Crystal & Space group & System & Theory & Result \\
\hline
Fe$_5$CoSe$_6$ & P-3m1 & - & GGA-PBE & near-Fermi-level density of states (DOS, window half-width ≈ 0.4 eV) 1.105 states/eV per atom; electron spin polarization in an energy window around E$_F$ -43.33 %; largest local magnetic moment (spin contribution) 2.401 Bohr magnetons \\
ZrNi$_6$Si$_6$ & P6/mmm & [0001] axis strained uniaxially by +0.75% & r²SCAN & near-Fermi-level density of states (DOS, window half-width ≈ 0.4 eV) 0.544 states/eV per atom; strain energy 0.889 meV per atom; uniaxial tensile stress (negative in compression) 3.027 GPa \\
MoWN$_2$ & P-6m2 & ordered, space group P-6m2, 12% unlike pairs & r²SCAN & near-Fermi-level density of states (DOS, window half-width ≈ 0.4 eV) 0.434 states/eV per atom \\
C$_2$Ge$_3$Si$_7$ & Cm & - & DFT-LDA & near-Fermi-level density of states (DOS, window half-width ≈ 0.4 eV) 0.136 states/eV per atom \\
Co$_3$Ni$_3$Sn$_4$S$_4$ & Cm & (001)-plane biaxial strain: +0.8% & r²SCAN & near-Fermi-level density of states (DOS, window half-width ≈ 0.4 eV) 0.584 states/eV per atom \\
PdNi$_7$Si$_8$ & Pm & (010)-plane biaxial strain: +1% & GGA-PBE & near-Fermi-level density of states (DOS, window half-width ≈ 0.4 eV) 0.312 states/eV per atom; strain energy 0.365 meV per atom; half-trace of the in-plane stress tensor (compression negative) 0.605 GPa \\
CuNi$_4$FeS$_8$ & F-43m & - & revPBE & near-Fermi-level density of states (DOS, window half-width ≈ 0.4 eV) 0.576 states/eV per atom \\
NbSiC$_2$ & P3m1 & - & r²SCAN & near-Fermi-level density of states (DOS, window half-width ≈ 0.4 eV) 0.373 states/eV per atom \\